Calculated properties

As₂CrTi (#164), (101̄0) surface, outermost layer As, subsurface Ti / r²SCAN / tensile surface stress averaged over directions: 0.5 N/m
scheelite lutetium niobate, self-trapped hole / r²SCAN / trapping energy: 0.35 eV / level above valence band: 1.39 eV / distortion energy: 1.04 eV / hopping barrier: 0.07 eV
type-II clathrate germanium, substitutional Al impurity, site 96g at 0.07 0.07 0.37 / r2SCAN with HSE06 band edges / transition level above valence band (0/-1): 0.26 eV / transition level below conduction band (0/-1): 1.16 eV; vs expt.: Ge (diamond, Fd-3m): defect level above the valence band = 0.0102 eV (for Al, acceptor)
F₆FeKRb₂ (#225), (100) surface, outermost layer KFeF₄, subsurface F and, on the other side, outermost layer F, subsurface 2 Rb / r2SCAN+U / mean surface energy: 0.42 J/m² / filled surface states above valence top: 0.58 eV / empty surface states below conduction bottom: 0.33 eV / mean tensile surface stress averaged over directions: 0.5 N/m